[PBEsol (partly with r2SCAN force constants) + T-matrix and Boltzmann transport] 4H-SiC, Ga_Si defect, 4H, hexagonal silicon site, -1 charge state, electron-phonon scattering neglected, isotropic average (remark: the same calculation in r2SCAN missed its lab check on dopants that give free carriers; the defect's scattering is probably a little low; from a small supercell, whose images affect the defect strongly): threshold defect concentration (lowering the lattice thermal conductivity at 300 K by 10%) = 3.7e+18 cm⁻³, threshold defect concentration (lowering the lattice thermal conductivity at 300 K by 50%) = 8.7e+19 cm⁻³